r²SCAN+rVV10 gives Fm-3m YB12(111) on Fm-3m Rh(111) a work of separation (WoS) of 5.92 J/m², a shortest distance across the interface of 2.14 Å and a CPD of 0.65 eV.
r²SCAN with HSE06 band edges predicts that Zr2Rh in contact with β-Ga2O3(001) (remark: this method failed its lab check) has an n-type barrier height of -0.06 eV and a p-type barrier height of 4.25 eV.
r²SCAN+rVV10 predicts that VH2(111) (Fm-3m) grown on Sr2Ge(001) (Pnma) (remark: this method failed a lab check: work of separation) has a work of separation (WoS) of 1.04 J/m².
HSE06 + spin-orbit coupling gives Hg0.0625Zn0.9375Se0.75Te0.25/Hg0.0625Mg0.9375S on GaAs(001) a ΔEc (Hg0.0625Mg0.9375S relative to Hg0.0625Zn0.9375Se0.75Te0.25) of 0.233 eV, a ΔEv (Hg0.0625Zn0.9375Se0.75Te0.25 relative to Hg0.0625Mg0.9375S) of 1.838 eV, a computed band gap of Hg0.0625Zn0.9375Se0.75Te0.25 of 1.737 eV and a computed band gap of Hg0.0625Mg0.9375S of 3.809 eV.
r²SCAN+rVV10 predicts that F-43m BeS(111)B on R-3m RbHoS2(0001) has a work of separation (WoS) of 0.26 J/m², a shortest distance across the interface of 3.24 Å and a potential step due to the interface dipole of 1.56 eV.
r²SCAN+rVV10 with HSE06 band edges predicts that a ScSb(100) (Fm-3m) contact on AgGaSe2(110) (I-42d) (remark: this method failed a lab check: a barrier's change between two metals on one substrate) has an n-type barrier height of 0.20 eV and a p-type barrier height of 1.19 eV.
r²SCAN+rVV10 with HSE06 band edges predicts that the ZnSnAs2(110) (I-42d)/CdSnAs2(110) (I-42d) interface (remark: not checked against measurements) has a ΔEv (ZnSnAs2 relative to CdSnAs2) of 0.00 eV and a ΔEc (ZnSnAs2 relative to CdSnAs2) of 0.45 eV.
r²SCAN+rVV10 with HSE06 band edges gives the MgWO4(010) (P2/c)/InSe(0001) (P-6m2) interface a ΔEv (MgWO4 relative to InSe) of -2.68 eV and a ΔEc (MgWO4 relative to InSe) of 1.03 eV.
a dielectric-dependent hybrid + spin-orbit coupling predicts that the interface of β-Al0.25In0.25Ga1.5O3 with β-(Al0.625Ga0.375)2O3, pseudomorphic on β-Al0.25Ga1.75O3(001) (remark: this method failed a lab check: barrier for holes) has a ΔEv (β-Al0.25In0.25Ga1.5O3 relative to β-(Al0.625Ga0.375)2O3) of 0.234 eV.
DFT-r2SCAN predicts that TaMoN in contact with Cd2SeTe(110) has an interfacial energy of 0.45 J/m².
DFT-r2SCAN predicts that Ca in contact with AlGaN2(0001) has an interfacial energy of 0.29 J/m².
r²SCAN+rVV10 predicts that P63/mmc Hf(10-10) on P2/c ZnWO4(010) has a shortest distance across the interface of 2.05 Å and a potential step due to the interface dipole of -0.24 eV.
r²SCAN+rVV10 gives LaOF(001) (P4/nmm) grown on Pt(100) (Fm-3m) (remark: an idealized interface; this method failed its lab check) a frozen-ion inverse interfacial capacitance of -1.0 m²/F and a clamped-ion equivalent oxide thickness change ΔEOT of -0.3 Å.
r²SCAN+rVV10 gives TiH2(101) (I4/mmm) grown on HgI2(001) (P42/nmc) (remark: this method failed a lab check: work of separation) a work of separation (WoS) of 0.28 J/m².
r²SCAN+rVV10 predicts that PtSe2(0001) (P-3m1) grown on Sb2Te3(0001) (R-3m) has a shortest distance across the interface of 3.51 Å and a potential step due to the interface dipole of 0.24 eV.
r²SCAN+rVV10 with dielectric-dependent hybrid r²SCAN band edges predicts that the ZnTe(110) (F-43m)/InGaAs2(100) (P-4m2) [zincblende (110)] interface, fit 3 (remark: this method missed its lab check) has a ΔEv (ZnTe relative to InGaAs2) of -0.37 eV and a ΔEc (ZnTe relative to InGaAs2) of 1.34 eV.
r²SCAN+rVV10 predicts that P63/mmc Ti2AlN(0001) on I4/mmm Y2BiO2(103) has a work of separation (WoS) of 2.61 J/m², a shortest distance across the interface of 2.08 Å and a CPD of 1.18 eV.
r²SCAN+rVV10 predicts that HfO2(111) (Fm-3m) grown on KDyS2(0001) (R-3m) has a work of separation (WoS) of 0.21 J/m², a shortest distance across the interface of 2.87 Å and a potential step due to the interface dipole of 0.83 eV.
dielectric-dependent PBE0 predicts that amorphous Ge0.7Si0.3O1.71N0.19 on 4H-SiC (remark: a learned potential made the glass) has a computed band gap of the dielectric of 6.298 eV.
dielectric-dependent PBE0 predicts that a-Zn0.6Ho0.4O1.2 in contact with GaN (remark: a learned potential made the glass; 4f levels left out) has a computed band gap of the dielectric of 4.148 eV.
DFT-r2SCAN gives a-Al0.7Ti0.3ON0.43 in contact with GaN (remark: a learned potential made the glass) an insulator density of 3.211 g/cc and an optical permittivity of the dielectric of 4.090.
r²SCAN+rVV10 predicts that Ag(111) on BaO(001) (rock salt structure) has an interfacial separation of 2.99 Å.
r²SCAN+rVV10 gives Pmc21 AlGaN2(100) on Fm-3m Cu(110) (remark: an idealized interface; this method failed its lab check) a frozen-ion inverse interfacial capacitance of -2.1 m²/F and a clamped-ion equivalent oxide thickness change ΔEOT of -0.7 Å.
r²SCAN+rVV10 with HSE06 band edges gives the AlInN2(010) (Pmc21) [wurtzite (10-10)]/TmN(100) (Fm-3m) interface (remark: 4f levels left out) a ΔEv (AlInN2 relative to TmN) of -1.44 eV and a ΔEc (AlInN2 relative to TmN) of 0.14 eV.